Q: What does LAK on r²SCAN geometries give for an O atom (bonded to 4 Zn; 3.55 Å from the defect) at interstitial H (charge -1; as a hydroxyl; nearest metals Zn at 2.5 Å, Zn at 2.6 Å, In at 2.6 Å, In at 2.8 Å and Ga at 2.9 Å) in InGaZnO4 in the amorphous phase (remark: such values missed their lab check; a learned potential made the glass; metals trap two of the electrons, and in HSE06 such forms are almost never as stable as charge +1; includes a lasting rearrangement of the glass)?
A: The oxygen-17 quadrupolar coupling C_Q is 2.47 MHz.